Calculated properties

Li2NiAlO4 [C2/m], -1.5% biaxial strain in the (001) plane; SevenNet-l3i5 (machine-learned potential); strain energy 2.705 meV atom⁻¹; average in-plane stress (tensile positive) -3.461 GPa
TaNbN₂ [P6̄]; PET-OMAD-S (machine-learned potential); bulk modulus 286 GPa